Simulation summary

Calculations on the reaction CpH* → (Cp)* + H* on Si-terminated MnP-type RhSi(011) (axes b < a < c) with optB88-vdW//rev-vdW-DF2 (remark: not checked against measurements) yield a surface reaction energy ΔE, each adsorbate in its own cell of 0.42 eV.

Calculations on a Ga atom (bonded to 4 O; 3.32 Å from the defect) at an O vacancy holding two H (charge 0; as two H on metals; the missing O was bonded to 3 In and 1 Zn; nearest metals In at 2.1 Å, In at 2.3 Å, Zn at 2.3 Å, In at 2.4 Å and Zn at 2.9 Å) in non-crystalline InGaZnO₄ with LAK on r2SCAN geometries (remark: such values missed their lab check; a learned potential made the glass; includes a lasting rearrangement of the glass) yield a ⁷¹Ga QCC (C_Q) of 19.1 MHz.

With r2SCAN+rVV10, we obtain for antipolar orthorhombic (Pbca) HfO2 with Nd on 6.25% of the cation sites and compensating vacancies on 1.56% of the O sites (stress-free, one quasi-random Hf30Nd2O63 cell) a cell volume normalised by the number of cation sites of 33.56 Å³.

With HSE06-D3(BJ)//r2SCAN+rVV10, we obtain for the reaction C3H9OSi* + H2O → C3H10OSi + OH* at a full inhibitor layer of (dimethylamino)trimethylsilane (bound by SiMe3(NMe2) + H* → SiC3H9* + C2H7N; 2.8 per nm²) on Cu₂O(100) surface bearing 5.6 bridging OH groups per nm², representing the native oxide of copper (surface cell area 1.43 nm²) (remark: r2SCAN+rVV10 missed its lab check on layers' densities and losses; the gaseous product is hardly bound there) a reaction energy with the products still adsorbed, referenced to the separated reactants of 0.82 eV.

Calculations on dissociation of adsorbed cyclo[CH₂CH₂CH₂CH₂CH₂] into cyclo[CH₂CH₂CH₂CH₂CH]* and H* on Co(0001) with RPBE//rev-vdW-DF2 (remark: not checked against measurements) yield a surface reaction energy ΔE, each adsorbate in its own cell of 0.64 eV.

With HSE06 on r2SCAN geometries, we obtain for vacancy-mediated Cu diffusion in MoP (molybdenum monophosphide) in P6̄m2 (Mo-site substitutional–vacancy pair, vacancy also on the Mo site) (remark: not checked against measurements; a structure wasn't relaxed in its final electronic state; a saddle isn't fully relaxed; a hybrid on so coarse a k-mesh is unreliable in a metal; activation energies built on it missed their lab check) an Em in the (001) plane of 3.78 eV.

Calculations on the reaction 2 AlH3(N(CH3)3)(g) + Rh(CH2CHCH2)(CO)2(g) → RhAl(s) + AlH2(CH2CHCH2)(g) + 2 N(CH3)3(g) + 2 CO(g) + 2 H2(g) with ωB97M(2) with measured sublimation enthalpies and rev-vdW-DF2's formation energy of the solid (remark: the same calculation in ωB97M-V missed its lab check) yield a heat of reaction at 298 K (ΔH) of -0.40 eV.

Calculations on the wet-etch step in which aqueous HF₂⁻ breaks the Si-Sn bond of the SiGeSn cluster model SiH₂(OH)-SnH₃ (with 3 extra water molecules treated explicitly, 1 mol L⁻¹ etchant, direct pathway involving no adduct) with B3LYP-D4/C-PCM (remark: this method missed its lab check) yield a free energy difference at 25 °C between the two points that fix the ωB97M-V barrier (upper minus lower) of 61.7 kJ/mol.

Calculations on gaseous ScI2⁺ (singlet, cation of: scandium diiodide) with ωB97X-D3(BJ) yield a Sc partial atomic charge (Hirshfeld) of 0.90 e and a Hirshfeld charge on each I atom of 0.05 e.

With r2SCAN-D4//ωB97X-D3(BJ), we obtain for the gas-phase dissociative electron attachment e⁻ + W(O)Me2 → W(O)Me⁻ + CH3 (remark: not checked against measurements; a ground state's spin is unsure) a 0 K thermochemical limit for the reaction of 2.02 eV.

Calculations on the gas-phase dissociative ionization e⁻ + SnOBr2 → SnBr2⁺ + O + 2 e⁻ with B2GP-PLYP-D3(BJ)//ωB97X-D3(BJ) (remark: not checked against measurements) yield a 0 K thermochemical limit for the reaction of 11.86 eV.

Calculations on the reaction MoO(CH₃)Cl₂* + H* → MoOCl₂* + CH₄* on the Mo(110) surface with r2SCAN+rVV10//rev-vdW-DF2 (remark: the same calculation in rev-vdW-DF2 missed its lab check; a bond is so stretched that an adsorbate may be little more than its pieces; a lower path, on which other bonds change too, may exist; the barrier may be far too high, as the path may not begin at the reactant's lowest pose; further bonds break past the saddle) yield an E_act vs. separately adsorbed reactants of 1.66 eV.